Calculated properties

α-quartz SiO2 (P3221), Al on Si's site next to Sn on Si's site, charge +1, spin 1, about C1 symmetry, nucleus: O with 1 Si at 1.60 Å and 1 Al at 1.67 Å, 2.74 Å from the atom with the most spin by HSE06 (remark: HSE06, which gave the structure, may spread the hole too far) => l = 1 component of the spin population in the atom's PAW sphere 0.085 electrons
indium atom replacing silicon in a free-standing WSi2N4 monolayer by HSE06 (remark: a shallow level, mostly set by the cell's size; depends on the cell's size; such values missed their lab check) => charge-state transition level (0/-) referenced to the VBM 0.48 eV, charge-state transition level (0/-) under the CBM 2.16 eV, defect level ε(0/-1) with respect to the vacuum level -5.00 eV
Zn2SnO4 (P4122) with Cl on 3.12% of the O sites (1.5×10²¹ cm⁻³), periodic array of neutral dopants, site beside 3 Zn and 1 Sn, at the undoped r2SCAN lattice, site symmetry 1, no spin-orbit coupling by HSE06 on r²SCAN geometries (remark: not checked against measurements) => valence band edge shift due to doping (lowest split component) -0.076 eV, lowest-sublevel spectral weight of the split valence band edge E_v 59 %, E_v(doped) − E_v(undoped) for the second-lowest sublevel of the split edge 0.019 eV, VBM spectral weight (second split component from the bottom) 30 %
atomic H adsorbed on Al-terminated θ-CuAl2(001) precovered with 16.4 H per nm², 1.83 nm² cell by r²SCAN+rVV10//rev-vdW-DF2 (remark: the same calculation in rev-vdW-DF2 missed its lab check on clean surfaces; the surface itself rearranges; may include a further rebuilding of the surface) => reaction energy of formation from gaseous H2 -0.35 eV
amorphous Ga-Zn oxide (Ga:Zn = 1:1), O atom (of a hydroxyl; neighbours Zn at 1.94 Å (which has 4 O), Zn at 2.08 Å (4 O), Zn at 2.20 Å (4 O); H at 0.968 Å; 0.97 Å from the defect) at interstitial H (charge +1; as a hydroxyl; nearest metals Zn at 2.3 Å, Zn at 2.4 Å, Zn at 2.4 Å, Zn at 2.6 Å and Ga at 3.6 Å) by LAK ΔSCF on r²SCAN geometries (remark: a learned potential made the glass; without the cell's charged background, about 0.2 eV higher per unit of positive charge) => O 1s binding energy relative to the average for oxygen in the defect-free film 1.83 eV
a-Si3N4 (4.3 F nm⁻², 4.3 NH nm⁻²), etch step (*N)2(*NH)SiF + HCl(g) → (*N)(*NH)SiClF + *NH (HCl breaking the Si-N back bond (to *N)), at the Si that starts bonded to F at 1.59, N at 1.69, N at 1.80 and N at 1.84 Å, whose 1.80 Å bond breaks, 1.16 nm² cell by HSE06-D3(BJ)//r²SCAN+rVV10 (remark: a ligand bridges two atoms, which the equation doesn't show; its edge-sharing tetrahedra may be unusually reactive; one patch of a glass that a learned potential made; one site of one small amorphous model; the surface is metastable, as it has a lower form) => calculated gap between the highest occupied and lowest unoccupied levels of the thin slab with adsorbed products, including surface states 5.12 eV
amorphous In-Ga-Zn oxide (In:Ga:Zn = 3:2:1), O atom (neighbours Ga at 1.85 Å (which has 4 O), Zn at 1.86 Å (4 O), In at 2.06 Å (5 O); 2.32 Å from the defect) at an O vacancy (charge +2; the missing O was bonded to 1 In, 2 Ga and 1 Zn; nearest metals In at 2.3 Å, Zn at 2.4 Å, Ga at 2.6 Å, Ga at 2.7 Å and Ga at 3.1 Å) by r²SCAN (remark: not checked against measurements; a learned potential made the glass; without the cell's charged background, about 0.2 eV higher per unit of positive charge; with the core hole its sign may differ) => O 1s BE shift (initial state only) vs. mean O BE of the defect-free film 0.59 eV, ΔE_B(O 1s, initial state) with respect to the same site in the defect-free cell 0.54 eV
cubic zinc sulfide, S vacancy (V_S), net spin 0 μB at charge 0 and 1 μB at charge -1 by HISS => mass-weighted displacement ΔQ between charge states 0 and -1 5.96 amu^½ Å, largest atomic displacement between the 0 and -1 charge states 0.32 Å
Ni substituting for Al at the Σ7 (321)[-111] symmetric tilt grain boundary in CsCl-type RuAl, most stable site, one solute atom per 1.00 nm² by r²SCAN => minimum Ni-Ru distance from the solute 2.49 Å, minimum Ni-Al distance from the solute 2.59 Å, Bader charge of solute Ni -0.12 e, Hirshfeld spin moment of the Ni solute 0.00 μ_B, atomic volume of the Ni solute (Voronoi) 13.2 Å³
c-silicon, As–Te defect pair (As_Si–Te_Si), net spin 1 μB at charge +2 and 0 μB at charge +1 by r²SCAN (remark: it has rearranged away from the named sites; the pair isn't bound at some charges; one charge would lose its carrier to a band; such values missed their lab check) => energy released on relaxing charge state +1 from the equilibrium geometry of charge state +2 to its own 0.24 eV
wurtzite gallium nitride (P6_3mc, no. 186), Li–Sc defect pair (Li_Ga–Sc_Ga), net spin 3 μB at charge +1 and 2 μB at charge 0 by HISS (remark: the same atoms are lower as another defect; the spin is unsure; such barriers missed their lab check, and real ones can be far lower) => Marcus barrier for electron capture in charge state +1 2.44 eV, classical barrier to hole trapping by the defect in charge state 0, from configuration-coordinate curves 0.05 eV, hole capture barrier from Marcus theory (initial charge state 0) 0.05 eV
cubic yttrium oxide (Ia-3, no. 206), Si–vacancy defect pair (Si_Y–V_Y), charge -2, on the Y site with 6 O at 2.25 to 2.33 Å by r²SCAN (remark: such values missed their lab check, which had only other elements) => Y 3d binding energy shift relative to defect-free bulk in the initial-state approximation (single atom 4.0 Å from the defect centre) -0.70 eV, Y 3d binding energy shift relative to defect-free bulk in the initial-state approximation (single atom 4.6 Å from the defect centre) -0.69 eV, Y 3d binding energy shift relative to defect-free bulk in the initial-state approximation (single atom 4.8 Å from the defect centre) -0.79 eV, Y 3d binding energy shift relative to defect-free bulk in the initial-state approximation (single atom 4.9 Å from the defect centre) -0.87 eV